Computed values

double perovskite Sr2YbNbO6(11-1) surface was studied in r²SCAN+rVV10, where its surface energy γ equals 1.37 J m⁻².

Within rev-vdW-DF2, Zr8WMo15O64 (Cm, no. 8) is found to have a crystal density of 4.03 g/cm³ and an E_compound − E_competing phases of 17 meV per atom.